First-principles data

According to PET-OMAD-S (machine-learned potential), tetragonal CuIn$_3$Sb$_2$Se$_2$ [#115] has an arithmetic mean of the Voigt and Reuss shear moduli of 18.07 GPa, a polycrystalline Young's modulus (Hill) of 48.26 GPa, a C11 of 84.24 GPa, a C12 of 28.98 GPa, a C13 of 41.49 GPa and a C33 of 53.59 GPa. In experiments on unstrained TiO2 (P42/mnm), the Young's modulus is 284.2 GPa (density 4250 kg/m3, read from graph). In experiments on unstrained TiO2 (rutile, P42/mnm), the shear modulus is 111 GPa, the C11 is 271.43 GPa (single crystal, 298 K), the C12 is 173.3 GPa (single crystal) and the C13 is 150 GPa. At the DFT-r2SCAN level, tetragonal TiO$_2$ [#136] (at the lattice parameters of SnO$_2$) shows an arithmetic mean of the Voigt and Reuss shear moduli of 84.72 GPa, a polycrystalline Young's modulus (Hill) of 200.2 GPa, a C11 of 158.0 GPa, a C12 of 38.19 GPa and a C13 of 87.67 GPa. At the DFT-PBEsol level, hexagonal Hf$_3$C$_2$Sb [#194] (under biaxial strain of +0.75% in the (0001) plane) shows a density of states within about 0.4 eV of the Fermi energy of 0.338 states/eV per atom, an E$_{strained}$ − E$_{unstrained}$ of 1.778 meV/atom and a ⟨σ$_∥$⟩ (tension positive) of 2.518 GPa. At the DFT-PBEsol level, orthorhombic Ta$_3$HfO$_8$ [#47] (remark: doubtful: the cell isn't fully relaxed) shows a density of states within about 0.4 eV of the Fermi energy of 0.883 states/eV per atom and a configurational energy (I4/mmm ordering taken as zero) of 0.671 meV/atom.